compound; symmetry; case; method; result
SiGeN2O; P21; In substituting for Ge, 1 in 6; PBEsol; "cell spin magnetic moment 1 μB; largest single-site spin moment (m_max) 0.270 μB"
RbF; Fm-3m; (001) face, 16.4 Å thick; PBEsol; E_vac − E_VBM 5.43 eV